First-principles data

cesium cadmium telluride (Cs$_{2}$CdTe$_{2}$) (Ibam, no. 72) / r²SCAN+rVV10 / ΔH$_{f}$ -1.09 eV/atom
BaAu3Si2 (C2/m) / r²SCAN with the RPA's correction / RPA-corrected mean E$_{vac}$ for a set of vacancies 1.04 eV
Ba$_{4}$InSbO$_{8}$ (Cmmm, no. 65) / GGA-PBEsol / crystal density 6.64 g/cc / decomposition energy (negative if stable) -60 meV atom⁻¹
cadmium manganese telluride (Cd$_{2}$MnTe$_{3}$) (P3m1, no. 156) / r²SCAN+rVV10 / magnetic moment per atom 0.00 μ_B/atom
SrRhAs (P213) / r²SCAN / magnetic moment per atom 0.00 μ_B/atom
KSmGeSe$_{4}$ (P2$_{1}$, no. 4) / r²SCAN+rVV10 / K$_{0}$ 26 GPa
LuZr2N3 (Immm) / r²SCAN / ΔH$_{f}$ -1.98 eV/atom
BaGa2O4 (P6322) / r²SCAN+rVV10 / crystal density 5.14 g/cc / decomposition energy (negative if stable) 34 meV atom⁻¹ / cohesive energy 5.28 eV/atom